crystal; case; theory; remark; out-of-plane IR intensity per cell [km/mol]
bare Ru(0001) surface; "band of the C-C stretch of CH bonded to two C and Ru (mixed with the bend of CH bonded to two C and Ru; the highest in wavenumber of 3 such; 2 modes per cell) at the reacting site before the step C5H5* → C5H4* + H* (earlier: Cp is adsorbed alone), in-plane cell area of 1.0 nm²"; rev-vdW-DF2; not checked against measurements; 0.0